Compound & System & Theory & Remark & Result \\
\hline
gas-phase insertion pathway from MoOCl₃ + SiH₂ to MoO(SiH₂Cl)Cl₂ & - & CCSD(T)//ωB97X-D3(BJ) & the same calculation in ωB97M-V missed its lab check on activation energies; its basis overbinds saddles with such heavy atoms, so the barrier is probably too low & transition-state enthalpy at 298 K (relative to the separated reactants, doublet path, step 2 of 2) -217.5 kJ/mol \\
gas-phase ligand exchange Ir(EtCp)(chd) + AlH3 → IrH(chd) + AlH2(EtCp) & chd: 1,3-cyclohexadiene & ωB97M-V//ωB97X-D3(BJ) & not checked against measurements & ΔH_TS (298 K, singlet, step 1 of 2, vs. separated reactants) 39.0 kJ mol⁻¹ \\